Simulation summary

crystal & space group & method & remark & highest zone-center phonon frequency [cm-1] \\
\hline
Cd(SCN)2 & P21/c & DFT (r2SCAN) & without LO-TO splitting & 2165 \\